First-principles data

Crystal & System & Method & Energy of mixing from In3GaSe4 and In3GaTe4 as such sheets [meV/atom] \\
\hline
ordered In₀.₇₅Ga₀.₂₅Te₀.₂₅Se₀.₇₅ & two-dimensional crystal & SevenNet-l3i5+D3(BJ) (machine-learned potential) & 2.191 \\